Simulation summary

| formula | system | theory | mean Ru–ligand bond length via the sulfuryl O donors [Å] | mean Ru–OH bond distance [Å] | mean Ru–O(H2O) bond length [Å] | number of hydrogen bonds donated to outer-sphere water molecules | number of H-bonds accepted from outer-shell waters |
|---|---|---|---|---|---|---|---|
| Ru(SO4)2(OH)(H2O)3²⁻ ion in water solution | octahedral, doublet, ligand bound by 2 sulfuryl O; ligand, in any protonation state: sulfate | B3LYP-D4/C-PCM with 12 explicit outer waters | 2.077 | 1.945 | 2.108 | 3 | 12 |